Simulation summary

formula & symmetry & system & method & remark & result & experiment \\
\hline
Hf2TiN2 & C2/m, monoclinic & (010)-oriented surface & the study of adsorption in HSE06+D4 (starting from r2SCAN's structures) & - & adsorption energy of hydrogen from HSE06 with the D4 dispersion correction -1.08 eV & - \\
Ce3Cu4Ge4 & Immm, orthorhombic & (011)-oriented surface & r²SCAN & - & E_vac − E_F 3.28 eV & - \\
Bi2MnTe4 & R-3m, rhombohedral & - & optB88-vdW & - & mass per unit volume 7.22 g cm⁻³; decomposition energy (negative if stable) 40 meV per atom & - \\
MgFeTi(PO4)3 & R3c, rhombohedral & - & r2SCAN+U & - & total magnetic moment per atom 0.00 μB/atom & - \\
Gd2MgIr2 & P4/mbm, tetragonal & - & r²SCAN & - & total magnetic moment per atom 0.00 μB/atom & - \\
Ta9Nb18CuB36 & Imm2, orthorhombic & without spin polarization & r²SCAN & - & mass per unit volume 9.26 g cm⁻³; E_coh 7.17 eV per atom; total density of states (TDOS) at E_F 0.291 per eV per atom & - \\
AgPb4O4Cl & P4/n, tetragonal & - & HSE06 & - & computed smallest direct band-gap energy E_g,dir 3.42 eV & - \\
CoSc8Al7F48 & R-3, rhombohedral & - & r²SCAN & the magnetic order is undecided & total magnetic moment per atom 0.06 μB/atom & - \\
Ti3VMo & P2_1/m, monoclinic & (21-1)-oriented surface & r²SCAN & - & E_vac − E_F 4.45 eV & - \\
RhRu11O48 & C2 & - & HSE06 & - & computed energy band gap 1.74 eV & - \\
ZnInAsSe & Pmn21 & - & r2SCAN+rVV10 & - & V/N 25.3 Å³/atom & - \\
KGe3As3 & Pnma, orthorhombic & - & G0W0 with spin-orbit coupling & - & computed energy band gap 1.74 eV & - \\
Ba4Hf3O10 & I4/mmm, tetragonal & ion: H, by: interstitial, directions: 3 & r2SCAN (on a learned potential's structures, which DFT didn't relax again where its forces were small, with any size correction from that potential's own relaxations) & here with no correction for the supercell's size & migration energy E_m for 3D diffusion of H_i 1.371 eV & - \\
NiSi64 & R-3m & interstitial C & r2SCAN, against HSE06's band edges & - & acceptor level position above E_v 0.81 eV; deepest defect transition level, from the nearer of the VBM and CBM 0.08 eV & - \\
βII-Li2FeSiO4 & - & - & HSE06 & - & total magnetic moment per atom 0.00 μB/atom & - \\
Ag2S & Cmcm & - & HSE06 & - & computed smallest direct band-gap energy E_g,dir 1.87 eV; computed band gap including spin-orbit coupling 1.86 eV; mass per unit volume 6.11 g cm⁻³ & Ag2S (P21/c): band gap 1.0 eV (300 K); Ag2S (monoclinic, P21/c): band gap 1.0 eV; Ag2S (α, monoclinic, P21/c): density 7.23 g/cm³ \\